Formula; Case; Functional; Surface energy [J/m2]
antifluorite Na2Te; (331) surface plane; DFT-r2SCAN; 0.3